Simulation summary

crystal; case; method; remark; result
hydroxyl-covered monoclinic HfO2(-111) with OH densities of 2.3 nm⁻² (terminal) and 2.3 nm⁻² (bridging); "surface Hf atom (bonded to 6 O, and to O of the adsorbate; 1.8 Å below the adsorbate-free surface's top heavy atom; one of 2 alike) beside reacted 2,2,6,6-tetramethyl-3,5-heptanedione (enol) (split into C11H19O2 (on Hf) and H (on O)), areal coverage of 0.57 per square nanometer"; r²SCAN ΔSCF on r²SCAN+rVV10 geometries; "its lab check passed, but had no case like this; other products may be lower; less sure for a transition metal in a compound"; "core-level Hf 4f7/2 binding-energy shift (relative to the substrate's own line) 0.12 eV; initial-state part of the Hf 4f7/2 shift (relative to the substrate's own line) 0.10 eV; final-state (screening) part of the Hf 4f7/2 shift (relative to the substrate's own line) 0.02 eV"
SiMe3Cl adsorbed on AlN(10-10), with one NH2 on each top Al and one H on each top N; molecularly adsorbed at 1.08 per nm²; RPBE-D3//r²SCAN+rVV10; not checked against measurements; adsorption energy (negative if bound) -0.45 eV